We ran DFT (r2SCAN) on the (110) face of manganese iridium bromide (MnIrBr6) (space group C2/m) and found that its workfunction is 6.29 eV.
When the (101) surface of V5Ge3 (space group I4/mcm) is calculated with DFT (r2SCAN), the workfunction is 4.25 eV.
We ran r²SCAN+rVV10 on the (0001) surface of LaZnSn (space group P63/mmc) and found that its workfunction is 1.88 eV.
When the (11-22) face of Cu2HfGa intermetallic (space group P63/mmc) is calculated with DFT-PBEsol, the workfunction is 3.97 eV.